First-principles data

Ir7 Rh3 [C2/m] | optB86b-vdW | density of states within about 0.2 eV of the Fermi level 1.041 states/eV per atom
Au1 Bi2 Cu5 Sn4 [P3m1], Sb-for-Bi substitution (Sb(Bi)) (next to 6 Cu), 1 out of 6 | MACE-MPA-0 (machine-learned potential) | substitution energy -0.28 eV